DFT results

According to transition-state theory on optB88-vdW//r2SCAN+rVV10 (no better than guessing on published processes), the initial uptake of AlCl3 with no inhibitor on adsorbate-free Cu(111) against model SiOCH (methylated a-SiO2, 2.8 Si-bound CH3 and 1.4 OH per square nanometre) (partial pressure of the precursor: 10 Pa) (remark: r2SCAN+rVV10 missed its lab check on sticking probabilities; first steps on ideal surfaces, not a film's selectivity; one patch of a glass that a learned potential made; the limits are for a further step that takes 1 s or no time; the slab may have a lower form; this approach missed its lab check on selectivity; uptake on Cu(111) may be too high) has a lower limit of the common logarithm of the Cu(111)-to-SiOCH uptake-rate ratio at 150 °C of -3.8, a lower limit of the common logarithm of the Cu(111)-to-SiOCH uptake-rate ratio at 250 °C of -6.1, a lower limit of the common logarithm of the Cu(111)-to-SiOCH uptake-rate ratio at 350 °C of -7.6, an upper bound on log10 of the uptake-rate ratio, Cu(111) to SiOCH, at 150 °C of 0.0, an upper bound on log10 of the uptake-rate ratio, Cu(111) to SiOCH, at 250 °C of 0.0 and an upper bound on log10 of the uptake-rate ratio, Cu(111) to SiOCH, at 350 °C of 0.0.